Calculated properties

crystal & case & method & remark & stable charge q between the valence and conduction band edges of a-In$_{3}$GaZn$_{2}$O$_{8}$ [e] \\
\hline
Si on Hf's site near the interface of amorphous HfO2 on amorphous In3GaZn2O8 & 6.2 Å into the amorphous HfO2 from interface 1, at a site bonded to 6 O & TASK & one site in one model; shallow levels aren't counted & 0.00 \\
Al_In near the a-Al$_{2}$O$_{3}$/a-In$_{3}$GaZn$_{2}$O$_{8}$ interface & at a depth of 0.7 Å in amorphous In$_{3}$GaZn$_{2}$O$_{8}$ from interface 1, 5-fold coordinated by O & TASK & one site in one model; shallow levels aren't counted & 0.00 \\